Sr2Ti3O8 in C2/m, Hg on Ti's site / r²SCAN, against HSE06's band edges / acceptor charge transition level referenced to the VBM: 1.41 eV / deepest defect transition level, from the nearer of the VBM and CBM: 1.58 eV
BeZnSn₂As₄ in I4̄, tetragonal, Co substituting for Sn (Co_Sn) / r²SCAN, against HSE06's band edges / acceptor charge transition level referenced to the VBM: 0.23 eV / deepest defect transition level, from the nearer of the VBM and CBM: 0.57 eV
Sr₂ZnS₃ in Pnma, orthorhombic, Ag substituting for Zn (Ag_Zn) / r²SCAN, against HSE06's band edges / acceptor charge transition level referenced to the VBM: 0.87 eV / deepest defect transition level, from the nearer of the VBM and CBM: 0.87 eV
Cu2InAlTe4 in I-4, Hg on Al's site / r²SCAN+rVV10, against HSE06's band edges / acceptor charge transition level referenced to the VBM: 0.15 eV / deepest defect transition level, from the nearer of the VBM and CBM: 0.15 eV
CdSnSbP in Cc, monoclinic, In substituting for Sn (In_Sn) / a hydrogen-like model (on r²SCAN+rVV10's band mass) (remark: a hydrogen-like estimate) / acceptor charge transition level referenced to the VBM: 0.02 eV / deepest defect transition level, from the nearer of the VBM and CBM: 0.02 eV
NiAs-type MgTe in P6₃/mmc, hexagonal, As substituting for Te (As_Te) / r²SCAN+rVV10, against HSE06's band edges / acceptor charge transition level referenced to the VBM: 0.15 eV / deepest defect transition level, from the nearer of the VBM and CBM: 0.15 eV / defect emission peak energy: 0.93 eV / classical capture barrier: 0.50 eV
ordered AgGaSe₀.₅S₁.₅ in C2, monoclinic, Mn substituting for Ga (Mn_Ga) / r²SCAN, against HSE06's band edges / acceptor charge transition level referenced to the VBM: 0.76 eV / deepest defect transition level, from the nearer of the VBM and CBM: 0.76 eV
ordered Sn₀.₅Ge₀.₅Te in Pm, monoclinic, Ge self-interstitial (Geᵢ) / r²SCAN+rVV10, against HSE06's band edges / acceptor charge transition level referenced to the VBM: 0.02 eV / deepest defect transition level, from the nearer of the VBM and CBM: 0.02 eV
ordered Hg₀.₄Cd₀.₆Se₀.₂S₀.₈ in I4̄m2, tetragonal, Cu substituting for Cd (Cu_Cd) / r²SCAN+rVV10, against HSE06's band edges / acceptor charge transition level referenced to the VBM: 0.59 eV / deepest defect transition level, from the nearer of the VBM and CBM: 0.45 eV / defect emission peak energy: 0.27 eV / classical capture barrier: 0.11 eV
ordered GeSe₀.₇₅S₀.₂₅ in Pmn2₁, orthorhombic, Ag substituting for Ge (Ag_Ge) / a hydrogen-like model (on r²SCAN's band mass) (remark: a hydrogen-like estimate) / acceptor charge transition level referenced to the VBM: 0.00 eV / deepest defect transition level, from the nearer of the VBM and CBM: 0.00 eV
NiSi₆₄ in R3̄m, rhombohedral, N interstitial defect (Nᵢ) / a hydrogen-like model (on r²SCAN's band mass) (remark: a hydrogen-like estimate) / acceptor charge transition level referenced to the VBM: 0.04 eV / deepest defect transition level, from the nearer of the VBM and CBM: 0.04 eV
MgCdS2 in P-4m2, Ag on Cd's site / r²SCAN, against HSE06's band edges / acceptor charge transition level referenced to the VBM: 1.40 eV / deepest defect transition level, from the nearer of the VBM and CBM: 1.40 eV
thoreaulite (SnTa₂O₆), antisite Sn on the Ta sublattice (Sn_Ta) / r²SCAN, against HSE06's band edges / acceptor charge transition level referenced to the VBM: 0.62 eV / deepest defect transition level, from the nearer of the VBM and CBM: 0.62 eV
Sc2S3 in Fddd, Li on Sc's site / r²SCAN, against HSE06's band edges / acceptor charge transition level referenced to the VBM: 0.66 eV / deepest defect transition level, from the nearer of the VBM and CBM: 0.66 eV
luzonite-type In₀.₇₅Ga₀.₂₅As in P4̄3m, cubic, Hg substituting for In (Hg_In) / r²SCAN+rVV10, against HSE06's band edges / acceptor charge transition level referenced to the VBM: 0.11 eV / deepest defect transition level, from the nearer of the VBM and CBM: 0.11 eV
Cd₄BeTe₅ in I4̄, tetragonal, Bi substituting for Te (Bi_Te) / r²SCAN+rVV10, against HSE06's band edges / acceptor charge transition level referenced to the VBM: 0.74 eV / deepest defect transition level, from the nearer of the VBM and CBM: 0.74 eV
ZnSnAsP in I212121, interstitial N / a hydrogen-like model (on r²SCAN's band mass) (remark: a hydrogen-like estimate) / acceptor charge transition level referenced to the VBM: 0.02 eV / deepest defect transition level, from the nearer of the VBM and CBM: 0.02 eV
Cu₂HgSiTeS₃ in Cm, monoclinic, O interstitial defect (Oᵢ) / r²SCAN, against HSE06's band edges / acceptor charge transition level referenced to the VBM: 1.20 eV / deepest defect transition level, from the nearer of the VBM and CBM: 0.01 eV
CaY₂O₄ in Fd3̄m, cubic, antisite Ca on the Y sublattice (Ca_Y) / r²SCAN, against HSE06's band edges / acceptor charge transition level referenced to the VBM: 1.09 eV / deepest defect transition level, from the nearer of the VBM and CBM: 1.09 eV